Computed values

- MnSbF₂ (R-3m): r²SCAN+U+rVV10 daylight through a 10 nm film 48 %, width of hyperbolic range 2.68 eV, mean interband ε2 from 800 to 2500 nm 0.00
- FeRu₃ (Pmm2): DFT-r2SCAN nearest neighbours (Fe–Ru) 2.60 Å, nearest neighbours (Ru–Ru) 2.62 Å
- Ca3Pd4Al7 (C2/m): DFT-r2SCAN bulk modulus 88 GPa
- MnCoAl₂ (P4/mmm): DFT-r2SCAN shear modulus 98.5 GPa, Young's modulus 236 GPa, Poisson ratio 0.20, density 5.58 g/cm³, hydrostatic bulk modulus 128 GPa, universal anisotropy index 1.2
- LaScGaAl (F-43m): DFT-r2SCAN interband ε2 (0.5 eV) 7.1, interband ε2 (0.75 eV) 24, interband ε2 (1 eV) 34, interband ε2 (1.25 eV) 40, interband ε2 (1.5 eV) 41, interband ε2 (2 eV) 28
- Fe₆IrGe (R-3m): DFT-r2SCAN interband ε2 (0.5 eV) 61, interband ε2 (0.75 eV) 41, interband ε2 (1 eV) 47, interband ε2 (1.25 eV) 32, interband ε2 (1.5 eV) 28, interband ε2 (2 eV) 22
- Ba₂PdAg₃In₄ (P-4m2): DFT-r2SCAN plasma frequency 4.49 eV, rms Fermi velocity 5.88 ×10⁵ m/s, resistivity times mean free path 15.5 ×10⁻¹⁶ Ω m², lowest plasma frequency 3.58 eV, highest plasma frequency 4.88 eV, resistivity times mean free path along best axis 13.0 ×10⁻¹⁶ Ω m²
- Rb2AmO4 (I4/mmm): DFT-r2SCAN electron mass (in the ab plane) 2.8 m_e
- BaPdCuSn2 (I-4m2): DFT-r2SCAN colour CIELAB (L*) 72, colour CIELAB (a*) 2, colour CIELAB (b*) 0.00, colour CIELAB (C*) 2
- Ta₄Fe₂N (Fd-3m): DFT-r2SCAN electrons per atom (filled shells, Ta 5d) 3.9, band centre from the Fermi level (filled shells, Ta 5d) -2.55 eV, electrons per atom (filled shells, Fe 3d) 6.7, band centre from the Fermi level (filled shells, Fe 3d) -2.51 eV, electrons per atom (filled shells, N 2p) 4.1, band centre from the Fermi level (filled shells, N 2p) -6.33 eV
- Y₂CoRu (Fm-3m): r²SCAN with spin–orbit coupling orbital moments (spins along [1 1 −1], Co) 0.053 μB, orbital moments (spins along [1 −1 0], Co) 0.053 μB
- Ra₂NiCl₆ (Fm-3m): r²SCAN+U+rVV10 volume 25.2 Å³/atom